Computed values

compound & case & method & remark & minimum interatomic distance between C of the adsorbed molecule and O of the substrate surface [Å] & q$_{Bader}$ of the adsorbed molecule [e] \\
\hline
amorphous MoO$_{3}$ slab with a surface OH density of 4.1 per nm², modeling the native oxide on molybdenum & tris(acetylacetonato)ruthenium adsorbed, 1.46 nm² of surface per supercell & r²SCAN+rVV10 & an electron probably moves on adsorption; one patch of a glass that a learned potential made; the adsorbed molecule is an ion & 2.74 & 0.98 \\